| Compound | Functional | Shortest nearest-neighbor distance across the interface [Å] | Interface dipole Δ [eV] |
|---|---|---|---|
| P4/mmm CoPt(001) on R-3m MgAl2Se4(0001), fit 2 | r²SCAN+rVV10 | 2.38 | 0.623 |
| cubic Cu3Au (111) on rhombohedral Al2O3 (01-12) | r²SCAN+rVV10 | 2.09 | 0.921 |
| cubic Cu (100) on orthorhombic FeSi2 (010) | r²SCAN+rVV10 | 2.19 | -0.166 |
| hexagonal Hf (10-10) on tetragonal Bi2MgO6 (100) | r²SCAN+rVV10 | 1.92 | -2.59 |